Simulation summary

When AgMgBi (space group F-43m) (at 3 GPa) is calculated with HSE03, the calculated band-gap energy is 0.00 eV. When MgK2ZnH6 (space group Fm-3m) is calculated with PET-MAD-S 1.6 (machine-learned potential), the cell volume per atom is 11.9 Å³/atom. When Cu2AsTe (space group P-6m2, no. 187) is calculated with MACE-MPA-0 (machine-learned potential), the elastic constant C44 is 15.06 GPa, the Voigt-Reuss-Hill Poisson ratio ν_VRH is 0.401, the aggregate compressional wave velocity VP is 3.806 km s⁻¹, the polycrystalline transverse sound velocity is 1.548 km s⁻¹ and the ΘD (elastic) is 197.2 K. We ran DFT-r2SCAN on InGa3P3Sb (space group R3m, no. 160) (in the InAl3P3Sb lattice) and found that its wavenumber of the lowest-lying optical phonon at the Brillouin zone centre (negative if imaginary) is 45.93 cm⁻¹. When Nb4Au3 (space group P6/mmm) is calculated with DFT-PBEsol, the VRH shear modulus G is 74.31 GPa, the Hill Young's modulus EH is 198.5 GPa, the elastic constant C11 is 296.8 GPa, the elastic constant C12 is 188.9 GPa, the elastic constant C13 is 118.9 GPa and the elastic constant C33 is 362.3 GPa. We ran DFT-r2SCAN on Mn3HgTe4 (space group P1, no. 1) and found that its cell volume per atom is 32.4 Å³/atom. We ran DFT-HSE06 on Al5P2As3 (space group Imm2, no. 44) (in the Ga5P2As3 lattice) and found that its calculated band-gap energy is 2.11 eV. When Mg5CdZn2O8 (space group P4/mmm) is calculated with DFT-PBEsol, the ΔEf is -2.20 eV/atom. When CoSn2I6 (space group C2/m, no. 12) is calculated with DFT-r2SCAN, the reciprocal of the direction-averaged inverse hole effective mass is 0.450 m_0 and the largest on-site spin moment is 2.534 Bohr magnetons. When FeAu7 (space group Fm-3m) is calculated with DFT-HSE06 (remark: not the ground state), the magnetization M is 0.44 μ_B/atom. We ran mBEEF on NbRuIrCu (space group Pmmm, no. 47) and found that its cell volume per atom is 13.8 Å³/atom. When CaCu2Sn (space group P4/mmm) is calculated with DFT-PBEsol, the wavenumber of the lowest-lying optical phonon at the Brillouin zone centre (negative if imaginary) is 15.25 cm⁻¹.